Simulation summary

RPBE gives Zr3YSi4 in Pmma (compare: mixture) a RPBE equilibrium volume of 18.94 A^3/atom and a ΔEf (RPBE) of -0.861 eV per atom.